First-principles data

PBE run on ordered Sn₀.₇₅Si₀.₂₅C (No. 215), +2.4% (001) biaxial strain (remark: without LO-TO splitting) finished: ω_max(Γ) = 645 1/cm
PBE run on lanthanum aluminate (No. 140) (remark: without LO-TO splitting) finished: ω_max(Γ) = 730 1/cm
PET-OMat-S (machine-learned potential) run on LaAu (Cmcm) (remark: without LO-TO splitting) finished: ω_max(Γ) = 112 1/cm
MACE-MPA-0 (machine-learned potential) run on NbTaGa₂O₈ (No. 119) (remark: without LO-TO splitting) finished: ω_max(Γ) = 895 1/cm
EAM (force field) run on L12 TaCo3 (Pm-3m) (remark: without LO-TO splitting) finished: ω_max(Γ) = 285 1/cm
PBEsol run on NiPdPtCo (No. 47) (remark: without LO-TO splitting) finished: ω_max(Γ) = 254 1/cm
PET-MAD-S 1.6 (machine-learned potential) run on HgCdSSe (No. 160), 2 GPa (remark: without LO-TO splitting) finished: ω_max(Γ) = 256 1/cm
LDA run on Ca₂Mg₄SbBi₃ (No. 8) (remark: doubtful; without LO-TO splitting) finished: ω_max(Γ) = 289 1/cm